crystal	symmetry	case	functional	electronic DOS in a window of about ±0.4 eV centered on the Fermi energy [states/eV per atom]
PtPd3Ni4Si8	Pm	neutral Pd vacancy (site 1 of 3), 32-site supercell	r2SCAN+SOC	0.271